| compound | case | theory | remark | result |
|---|---|---|---|---|
| cyclo-C(CHCH$_2$)CCCHCH adsorption structure on Ru(10$\bar{1}$5) | - | RPBE//rev-vdW-DF2 | the same calculation in rev-vdW-DF2 missed its lab check | energy of formation from CH$_4$(g) and H$_2$(g) 8.29 eV |
| amorphous indium gallium oxide (1:2 In:Ga) with one O replaced by N | at an O site originally bonded to Ga at 1.93 Å, Ga at 1.95 Å, Ga at 1.97 Å, In at 2.15 Å, Fermi level at the conduction band minimum, against ½N2 and ½O2 | DD-PBE0 | a learned potential made the glass; not checked against measurements, and a related check on crystals missed; a single hole may be bound too weakly; one site in one model; may include the glass's own relaxation; includes a lasting rearrangement of the glass | formation energy at charge 0 4.69 eV |
| amorphous indium zinc oxide (1:5 In:Zn) with one O replaced by F | at an O site originally bonded to Zn at 1.93 Å, Zn at 1.99 Å, Zn at 2.04 Å, Zn at 2.07 Å, Fermi level at the conduction band minimum, against ½F2 and ½O2 | HSE06 (relaxed in HSE06) | a learned potential made the glass; not checked against measurements; one site in one model; in a larger cell the conduction band may take its electrons | formation energy at charge -1 0.95 eV |
| MoH(NH2)Cp2 adsorbed on Mo/N-terminated β-Mo2N(001) | - | optB88-vdW//rev-vdW-DF2 | the same calculation in rev-vdW-DF2 missed its lab check; some starts fell apart, so it may be short-lived | formation energy ΔE$_f$ with respect to solid molybdenum and gaseous CH$_4$, NH$_3$ and H$_2$ 7.61 eV |
| hfac adsorbed on Ir(211) | hfac: hexafluoroacetylacetonate | RPBE//rev-vdW-DF2 | the same calculation in rev-vdW-DF2 missed its lab check | reaction energy of formation from gaseous H$_2$O, CH$_4$, HF and H$_2$ 10.66 eV |
| Al(acac)I adsorbed on Al/Rh-terminated RhAl(110) | acac: acetylacetonate | optB88-vdW//rev-vdW-DF2 | the same calculation in rev-vdW-DF2 missed its lab check; a pose with a barely broken bond is lower; some starts fell apart, so it may be short-lived | E$_{form}$ (ref. Al(s), CH$_4$(g), H$_2$O(g), HI(g), H$_2$(g)) -0.09 eV |
| single O atom bound to the Ni/Si-terminated NiSi(111) slab already carrying 13.0 extra Si adatoms per nm² | 1.16 nm² cell | RPBE//rev-vdW-DF2 | the same calculation in rev-vdW-DF2 missed its lab check on clean surfaces | energy of formation from H$_2$O(g) and H$_2$(g) -0.99 eV; ΔΔE_ads vs. clean surface (positive = weaker binding) -0.08 eV |
| Mo(111) surface with adsorbed Mo(cyclo[CCHCHCHCH])(CH$_2$CHCH$_2$)(CO)$_2$ | - | optB88-vdW//rev-vdW-DF2 | the same calculation in rev-vdW-DF2 missed its lab check; some starts fell apart, so it may be short-lived | formation energy ΔE$_f$ with respect to solid molybdenum and gaseous CH$_4$, H$_2$O and H$_2$ 8.03 eV |